| compound | symmetry | system | method | electronic DOS in a window of about ±0.4 eV centered on the Fermi energy [states/eV per atom] |
|---|---|---|---|---|
| Sc4GeTe4 | C2/m | Sb substituting for Te (4-fold site), 1 in 24 | r2SCAN | 0.161 |